Computed values

Crystal, Space group, Case, Theory, Remark, Result
In₆ZnP₅As₂, C2, distant dopant pair, r2SCAN+SOC, doubtful: it includes the strain energy of another functional's geometry, interaction energy of the pair (negative for attraction) 0.061 eV
1T''-VTe₂, -, "atomically thin sheet, 1-layer", HSE03, -, magnetic moment 0.5 μB/atom